{"compound": "cubic FeCoNi2", "space_group": "F-43m", "system": "at 3 GPa", "method": "GGA-PBE", "net spin moment [μB per atom]": 1.39}